## AlSb, arsenic incorporated on the antimony sublattice (AsSb), neutral
r2SCAN meta-GGA results
distance from As to Al (the 4 nearest Al): 2.52 Å
stretching force constant between As and Al (the 4 nearest Al): 4.5 eV/Å²

## AlAs
r2SCAN meta-GGA results
distance from As to Al (the 4 nearest Al): 2.46 Å
stretching force constant between As and Al (the 4 nearest Al): 5.8 eV/Å²